Simulation summary

compound; symmetry; system; method; volume per atom [Å^3/atom]
tetragonal Al₄SnAs₂Se; I4̄2m, no. 121; -; PET-MAD-S 1.6 (machine-learned potential); 25
rhombohedral Ga₂Al₃PSb₄; R3m, no. 160; -; PBEsol+D3(BJ); 26
tetragonal Cu₂InGaS₄; I4̄, no. 82; -; GAM; 21
orthorhombic MgZnTh₂N₄; Pmm2, no. 25; -; r2SCAN meta-GGA; 16
rhombohedral LaLuFe₂O₆; R32, no. 155; -; r2SCAN meta-GGA; 12
monoclinic NbWMoS₆; Cm, no. 8; -; r2SCAN+rVV10; 18
rhombohedral Sn₃Ge₂SiN₈; R3m, no. 160; at 6 gigapascals; DFT-LDA; 11
tetragonal AgIn₃As₂Se₂; P4̄m2, no. 115; -; DFT-LDA; 27